| Compound | Symmetry | Case | Method | Remark | Result |
|---|---|---|---|---|---|
| zinc-blende aluminium arsenide | - | aluminum–arsenic divacancy (V$_{\mathrm{Al}}$–V$_{\mathrm{As}}$), charge 0, atom: As with 4 Al at 2.41 to 2.51 Å, 4.0 Å from the defect | r2SCAN ΔSCF | such values missed their lab check; one k-point can split like atoms by about 0.3 eV | As 3d core-level shift (CLS) referenced to the ideal bulk crystal 0.42 eV; initial-state term of ΔE$_{B}$(As 3d) (defective minus perfect crystal) 0.44 eV; final-state contribution to the As 3d core-level shift relative to the perfect crystal -0.02 eV |
| H-terminated Si(100)-(2×1) (one H per dimer atom) | - | C atom (in C5H7CuO2; bonded to H and 2 C) of the adsorbed product of the step Si-H* + Cu(acac)2 → Si-Cu(acac)* + Hacac, 0.85 nm⁻² coverage | HSE06 ΔSCF on r2SCAN+rVV10 geometries | not checked against measurements; the product may have lower forms | C 1s core-level shift with respect to C bound to 4 H atoms in gaseous CH$_{4}$ -2.32 eV |
| amorphous oxide of In and Ga in the atomic ratio 1:2 | - | O atom (bonded to 2 In and 1 Ga; 2.56 Å from the defect) at interstitial H (charge +1; as a hydroxyl; nearest metals Ga at 2.4 Å, In at 2.6 Å, In at 2.7 Å, In at 3.0 Å and Ga at 3.1 Å) | r2SCAN meta-GGA | not checked against measurements; a learned potential made the glass; without the cell's charged background, about 0.2 eV higher per unit of positive charge; with the core hole its sign may differ | initial-state O 1s core-level binding energy shift relative to the O average in the defect-free film -0.15 eV; defect-induced initial-state shift in the O 1s binding energy of the same atom 0.36 eV |
| thermal ALD of CuAl on Al/Cu-terminated η2-CuAl(001) (axes b < c < a) from Cu(acac)2, then Al(CH3)3 | - | doses: 10 Pa for 2 s then 100 Pa for 10 s, with 5 s purges, acac: acetylacetonate | a mean-field microkinetic model on optB88-vdW//rev-vdW-DF2 (worse than guessing on published processes) | this model missed its lab check; growth from the precursor alone may be false; the precursor already loosens a ligand as it lands; the model has no sink for the precursor's carbon, so any that stays limits growth; saturation is unsure, as dense layers rebuild the surface; no growth of CuAl, with solid C favoured; that may be false, as this functional puts deposition too far uphill; not yet steady | net GPC (Al, 300 °C) 0.065 atoms/nm²; net GPC (Cu, 300 °C) 0.13 atoms/nm² |
| ($\bar{1}$11) surface of HfF$_{4}$ | - | reaction Hf(CH3)2* + F* + Al(CH3)3(g) → Hf(CH3)3* + AlF(CH3)2(g) at a top Hf atom (originally bonded to 6 F), 1.78 nm² supercell | ωB97M-V//r2SCAN+rVV10 | not checked against measurements | reaction energy for uptake of the ligand 1.00 eV |
| MoO$_{2}$Cl$_{2}$ at the mono-H-terminated Ge(110) surface, one H per topmost Ge | - | molecular adsorption, coverage 0.74 nm⁻² | HSE06-D3//r2SCAN+rVV10 | not checked against measurements | E$_{ads}$ (negative for stable adsorption) -0.53 eV |
| Al3Hf | I4/mmm | free-standing 1.17 nm thick (112) film, D022 structure, 5 atomic layers | PBEsol on rescaled r2SCAN geometries | not checked against measurements | excess energy with respect to bulk at 0 K 0.307 eV/atom; effective surface energy γ$_{eff}$ at 0 K (excess energy per nominal area) 1.70 J m⁻² |
| the aqueous cleavage of the Si-O bond of Si(OSiH3)(CH3)2-OSiH3 (a cluster model of a low-k organosilicate) by two HF | - | 3 further explicit waters, etchant at 1 mol/L, its parts already together, an alternative to the lowest path found, associative path | PBE0-D3(BJ)/SMD//B3LYP-D4 | this method missed its lab check | largest free energy barrier at 25 °C measured from the reactants or any preceding minimum 85.0 kJ mol⁻¹ |
| outward N diffusion at the Al-terminated (110) facet of γ-TiAl | - | indices of the four-atom cell, the most weakly bound atom of an adsorbed layer of 4.4 N atoms/nm² (3 per cell), with the others left on the surface, from its most stable site up to 2.15 Å deep to that on the surface | RPBE + harmonic transition-state theory on rescaled rev-vdW-DF2 geometries and vibrations | not checked against measurements; the shallow and deep sites lie at nearly one depth | log10 k (k in s⁻¹) at 200 °C -4.7; log10 k (k in s⁻¹) at 300 °C -1.5; log10 k (k in s⁻¹) at 400 °C 0.6 |
| bare CoSi2(111), ending in a Si-Co-Si trilayer | - | ordered monolayer of the phosphonic acid C8H19O3P (R-PO(OH)2 → RPO3H* + ½ H2, R = octyl), 4.1 molecules per nm², 2 per cell | r2SCAN+rVV10 on rev-vdW-DF2 geometries | this kind of calculation missed its lab check; such changes were mostly too negative; a packing that reacted further is lower, so the layer may not last; a proton has passed between the heads, so the equation gives their average form; includes a rearrangement of the surface | work function difference (coated minus uncoated) -2.99 eV |
| aqueous cleavage of the Si-H bond of SiH(CH3)2-H (a cluster model of hydrogen-rich SiC or SiCO) by F⁻ | - | microsolvated by 3 extra waters, 1 mol/L etchant, associative route | ωB97M-V/C-PCM//B3LYP-D4 | this method missed its lab check | free energy of the pre-reaction complex with respect to the isolated reactants at 25 °C 41.7 kJ mol⁻¹; first transition-state free energy referenced to the reactants at infinite separation (silicon–fluorine bond formation, 25 °C) 82.3 kJ mol⁻¹; Gibbs free energy of the second intermediate (bond cleaved, new group on the central atom) relative to the separated reactants at 25 °C 87.3 kJ mol⁻¹; ΔG(TS3, H transfer) vs. separated reactants at 25 °C 96.8 kJ mol⁻¹; G(product complex) − G(separated reactants) at 25 °C -17.4 kJ mol⁻¹ |
| interstitial H near the interface of amorphous La2O3 on amorphous SiO2 | - | 1.6 Å into the amorphous La2O3 from interface 2, bonded to 1 La + 1 O at charge +1, bonded to 3 La at charge -1 | HSE06 hybrid DFT | one site in one model; this method missed its lab check | defect level (+1/-1) above E$_{V}$ of a-La$_{2}$O$_{3}$ 3.22 eV; E$_{C}$ − E$_{t}$ (+1/-1, a-La$_{2}$O$_{3}$) 1.50 eV; defect level (+1/-1) above E$_{V}$ of a-SiO$_{2}$ 5.36 eV; E$_{C}$ − E$_{t}$ (+1/-1, a-SiO$_{2}$) 2.11 eV |
| extra carbon atom in an interstitial position near the Al$_{2}$O$_{3}$/SiC(0001) boundary (4H polytype) | - | 3.6 Å into the 4H-SiC from interface 2, the C face, (000-1), of 4H-SiC against Al2O3, bonded to 1 C + 3 Si at charge +2, bonded to 1 C + 3 Si at charge -2 | HSE06 hybrid DFT | one site in one model; includes a wider rearrangement of the stack; not converged with the cell's size; this method missed its lab check; includes rebonding | vertical transition level for charge -1 to -2 above the VBM of 4H-SiC 3.30 eV; relaxation energy after the vertical transition from charge -1 to -2 0.91 eV; vertical transition level for charge -2 to -1 above the VBM of 4H-SiC 1.54 eV; relaxation energy after the vertical transition from charge -2 to -1 0.85 eV; configuration-coordinate difference ΔQ between the -1 and -2 charge states 2.9 amu^½ Å |
| H$_{3}$O⁺-assisted hydrolysis of SiF$_{3}$–NHBH$_{2}$ (a cluster mimicking SiBN) at the Si–N bond in water | - | microsolvated by 3 extra waters, 1 mol/L etchant, associative route | ωB97M-V/SMD//B3LYP-D4 | this method missed its lab check; probably too high, as the hydronium must stay beside the bond | electronic energy of the entrance-channel complex relative to the separated-reactant asymptote -20.2 kJ mol⁻¹; relative electronic energy of TS1 (Si–O bond forming, separated reactants = 0) -17.9 kJ mol⁻¹; ΔE$_{el}$ (separated reactants → INT1 adduct) -26.6 kJ mol⁻¹; relative electronic energy of TS2 (Si–O bond forming, separated reactants = 0) 21.0 kJ mol⁻¹; relative electronic energy of the second intermediate (adduct, separated reactants set to zero) -9.1 kJ mol⁻¹; relative electronic energy of TS3 (H transfer, separated reactants set to zero) 4.3 kJ mol⁻¹ |
| isolated slab with 6 metal-atom layers built from bulk P21/c HfO$_{2}$ in the ($\bar{1}$11) orientation | - | 2 × H$_{2}$O on each surface, 2 La replacing Hf with 1 O vacancy per 44 Å², dopants in the midplane layers | one-shot HSE06 on r2SCAN+rVV10 orbitals and geometries | not checked against measurements; sensitive to the arrangement of H; the k-mesh can miss a band edge | ionisation energy I measured to the upper of the slab's two vacuum levels 7.39 eV; E$_{vac}$ − E$_{VBM}$ at the surface with the lower E$_{vac}$ 7.08 eV; higher-vacuum-level-side electron affinity 2.35 eV; electron affinity χ at the face with the lower vacuum level 2.03 eV; computed band-gap energy (counting any surface states) 5.04 eV |
| monoclinic hafnium(IV) oxide | - | chromium at the hafnium position, defect charge -1, spin moment 3 μ$_{B}$, concentration 1·10²⁰ cm⁻³, RTA solution at T = 300 K, neglecting scattering by free electrons and holes | PBEsol (partly with r2SCAN force constants) + T-matrix and Boltzmann transport | the same calculation in r2SCAN missed its lab check on dopants that give free carriers; the defect's scattering is probably a little low; leaves out scattering by the defect's spin or reorientation; the host's anharmonic force constants fit less well than usual | frequency at which the cumulative κ$_{L}$ reaches 50% of its total 2.2 THz; MFP at the 50% point of the phonon thermal conductivity accumulation function 43 nm |
| zinc-blende cadmium(II) telluride | F$\bar{4}$3m | vacancy-hydrogen pair (V$_{\mathrm{Cd}}$–H$_{\mathrm{i}}$), most stable configuration of each charge state | HSE06 hybrid DFT | not checked against measurements | thermodynamic transition level ε(+1/-1) relative to the valence band maximum at a hydrostatic volumetric strain of -1.5% 0.246 eV; thermodynamic transition level ε(+1/-1) relative to the valence band maximum at a hydrostatic volumetric strain of +1.5% 0.354 eV; thermodynamic transition level +1/-1 above the valence band edge for -2% biaxial strain on (001), in the most stable defect orientation 0.257 eV; thermodynamic transition level +1/-1 above the valence band edge for +2% biaxial strain on (001), in the most stable defect orientation 0.288 eV; Fermi level above E$_{V}$ at which the stable charge state changes between +1 and -1, for the lowest-energy defect orientation at -1% strain under uniaxial stress along [110] 0.267 eV; Fermi level above E$_{V}$ at which the stable charge state changes between +1 and -1, for the lowest-energy defect orientation at +1% strain under uniaxial stress along [110] 0.297 eV |
| 4H-carborundum | - | defect pair of arsenic at the silicon position and vanadium at the silicon position, Si_h–Si_k site pair, M(q = +1) = 1 μ_B, M(q = 0) = 2 μ_B | HSE06 + one-dimensional multiphonon theory | other routes probably dominate; such values missed their lab check badly, and real capture can be far faster | electron capture cross section by direct multiphonon emission at room temperature for the defect in charge state +1 5.9e-20 cm²; electron capture cross section by direct multiphonon emission at 150 K for the defect in charge state +1 8.3e-20 cm²; electron capture cross section by direct multiphonon emission at 450 K for the defect in charge state +1 8.3e-20 cm²; nonradiative electron capture coefficient at room temperature, direct multiphonon emission, for a center initially in charge state +1 1.2e-12 cm³/s; local Arrhenius activation energy of the electron-capture cross-section σ$_{n}$ at about 300 K, trap charge +1 before capture 0.01 eV |
| elementary step MoBr$_{4}$* → MoBr$_{3}$* + Br* on Mo$_{3}$Si(110) (Si termination) with N(CH$_{3}$)$_{2}$ pre-adsorbed at 3.7 per nm² | - | supercell area of 1.35 nm² | harmonic transition-state theory on RPBE//rev-vdW-DF2 | the layer rearranges into a higher form than its reference, and a lower one may exist; the search may have missed a lower arrangement of the layer; may be too fast, as any rise to the separated fragments isn't counted; the reactant is unbound in this method, so this means little | log10(k$_{f}$/s⁻¹) at 200 °C 9.2; log10(k$_{f}$/s⁻¹) at 300 °C 9.8; log10(k$_{f}$/s⁻¹) at 400 °C 10.1 |
| W | Im-3m | Al-O pair (Al on W's site and interstitial O), 108-site supercell, 4.78 Å apart, sharing 1 host neighbour, O beside 4 W | PBEsol on rescaled r2SCAN geometries | not checked against measurements; the interaction reaches far, so further shells and periodic images may matter | pair binding energy (positive when binding is favorable) 0.195 eV |
| tantalum(III) nitride (TaN) | P$\bar{6}$m2 | interstitial iodine atom, ground-state configuration, I kicks out N and occupies its site, 4 N + 6 Ta neighbours, host N off lattice sites, I supplied by HI with H$_{2}$ evolved | PBEsol on rescaled r2SCAN geometries | not checked against measurements; the small cell strains the interstitial, raising its energy | energy of solution ΔE$_{sol}$ (ZPE not included) 15.44 eV; zero-point-corrected dissolution energy (zero-point term from r²SCAN) 15.49 eV |
| the reaction Ru(acac)2(CO)2* → Ru(acac)2(CO)* + CO* on Ru(0001) precovered with 23.9 B per nm² | - | 1.59 nm² cell, acac: acetylacetonate | optB88-vdW//rev-vdW-DF2 | the same calculation in rev-vdW-DF2 missed its lab check on clean surfaces' barriers; the barrier may be too high, as the path starts above the reactants' lowest state; the saddle has no imaginary mode on a rigid slab; the surface itself rearranges; the search may have missed a lower arrangement of the layer | transition-state energy referenced to the vapor-phase reactant -0.98 eV; transition-state energy relative to that on the clean surface, both referenced to the gas phase 1.76 eV |
| low quartz (silicon(IV) oxide) | - | mercury at the silicon position, -1 charge state, S = 1/2, symmetry close to C2 | PBEsol on HSE06 geometries | - | total spin population on the Hg atoms 0.22 electrons; total spin population on the O atoms 0.76 electrons; total spin population on the Si atoms 0.01 electrons |
| B diffusion along the Σ3 (110) twist grain boundary in bcc Mo | - | - | r2SCAN meta-GGA | this method missed its lab check | diffusion barrier of interstitial B along [1$\bar{1}$2] 1.68 eV; diffusion barrier of interstitial B along [1$\bar{1}$$\bar{1}$] 1.93 eV |